- FeHfInRh (space group F-43m, No. 216): PBEsol+DMFT largest lasting moment of a d shell in the paramagnet 0.378 μB, largest instantaneous moment of a d shell 1.762 μB
- NiRuSc2 (space group Fm-3m, No. 225): PBEsol+DMFT largest lasting moment of a d shell in the paramagnet 0.088 μB, largest instantaneous moment of a d shell 1.415 μB, mass enhancement of the quasiparticles 1.205
- Al3Ge2La3Ni (space group P-62m, No. 189): PBEsol+DMFT largest lasting moment of a d shell in the paramagnet 0.094 μB, largest instantaneous moment of a d shell 1.021 μB, mass enhancement of the quasiparticles 1.093
- NbSn2 (space group I4/mmm, No. 139): PBEsol+DMFT largest lasting moment of a d shell in the paramagnet 0.108 μB, largest instantaneous moment of a d shell 1.780 μB, mass enhancement of the quasiparticles 1.112
- Co5Ni2 (space group C2/m, No. 12), (001) slab, 10.8 Å thick layer: PBEsol+DMFT largest lasting moment of a d shell in the paramagnet 1.713 μB, largest instantaneous moment of a d shell 1.907 μB
- 1T-VSe2 (space group P-3m1), Sb substituting for Se, 1 in 18: PBEsol+DMFT largest lasting moment of a d shell in the paramagnet 0.929 μB, largest instantaneous moment of a d shell 2.040 μB
- FeRhNi2 (space group P4/mmm): PBEsol+DMFT largest lasting moment of a d shell in the paramagnet 2.566 μB, largest instantaneous moment of a d shell 2.801 μB
- MnNi5Pt4 (space group P4/m, No. 83): PBEsol+DMFT largest lasting moment of a d shell in the paramagnet 3.640 μB, largest instantaneous moment of a d shell 3.787 μB
- AlCo4Sc (space group F-43m, No. 216), Ni_Co, site fraction 1/16: PBEsol+DMFT largest lasting moment of a d shell in the paramagnet 0.420 μB, largest instantaneous moment of a d shell 1.478 μB
- elemental ruthenium, Be_Ru, site fraction 1/36: PBEsol+DMFT largest lasting moment of a d shell in the paramagnet 0.108 μB, largest instantaneous moment of a d shell 1.586 μB
- AsC2Cr4Ge (space group P-6m2, No. 187): PBEsol+DMFT largest lasting moment of a d shell in the paramagnet 0.474 μB, largest instantaneous moment of a d shell 1.975 μB, mass enhancement of the quasiparticles 1.487
- Mn2Ti (space group Fd-3m, No. 227), neutral He_i, 24-atom simulation cell: PBEsol+DMFT largest lasting moment of a d shell in the paramagnet 0.986 μB, largest instantaneous moment of a d shell 2.260 μB
- CoPt2W (space group I4/mmm, No. 139): PBEsol+DMFT largest lasting moment of a d shell in the paramagnet 0.539 μB, largest instantaneous moment of a d shell 1.530 μB, mass enhancement of the quasiparticles 1.460
- PtN2 (space group Pa-3), V substituting for Pt, 1 in 8: PBEsol+DMFT largest lasting moment of a d shell in the paramagnet 1.877 μB, largest instantaneous moment of a d shell 2.288 μB
- AgCo2Ir (space group R-3m, No. 166), Ni_Co (next to 9 Co and 3 Ir), Ni doping level: 25%: PBEsol+DMFT largest lasting moment of a d shell in the paramagnet 1.456 μB, largest instantaneous moment of a d shell 1.814 μB
- IrNiSi (space group F-43m, No. 216), (110) slab, 3.8 Å thick layer: PBEsol+DMFT largest lasting moment of a d shell in the paramagnet 0.298 μB, largest instantaneous moment of a d shell 1.011 μB, mass enhancement of the quasiparticles 1.515
- MoPt3 (space group Pmmm, No. 47): PBEsol+DMFT largest lasting moment of a d shell in the paramagnet 0.165 μB, largest instantaneous moment of a d shell 1.784 μB, mass enhancement of the quasiparticles 1.073
- CoNbP (space group Pnma, No. 62): PBEsol+DMFT largest lasting moment of a d shell in the paramagnet 0.156 μB, largest instantaneous moment of a d shell 1.721 μB, mass enhancement of the quasiparticles 1.261
- Co2Mn3Ni4Pt3 (space group P4mm, No. 99), Ag_Ni (next to 4 Mn, 4 Ni and 4 Pt), Ag doping level: 25%: PBEsol+DMFT largest lasting moment of a d shell in the paramagnet 3.910 μB, largest instantaneous moment of a d shell 4.006 μB
- Al3Cu2 (space group P-3m1, No. 164), vanadium incorporated on the aluminum sublattice (11-fold site), site fraction 1/18: PBEsol+DMFT largest lasting moment of a d shell in the paramagnet 2.974 μB, largest instantaneous moment of a d shell 3.291 μB
- CoPd2 (space group Immm, No. 71), (001) slab, 4.0 Å thick layer: PBEsol+DMFT largest lasting moment of a d shell in the paramagnet 1.931 μB, largest instantaneous moment of a d shell 2.000 μB
- Co9Ir (space group P-6m2, No. 187): PBEsol+DMFT largest lasting moment of a d shell in the paramagnet 0.721 μB, largest instantaneous moment of a d shell 1.614 μB
- CrNaSe2 (space group P-3m1, No. 164), neutral Vac_Na, 36-atom simulation cell: PBEsol+DMFT largest lasting moment of a d shell in the paramagnet 3.220 μB, largest instantaneous moment of a d shell 3.426 μB
- O9RuSr3Zr2 (space group P4/mmm, No. 123): PBEsol+DMFT largest lasting moment of a d shell in the paramagnet 1.493 μB, largest instantaneous moment of a d shell 1.960 μB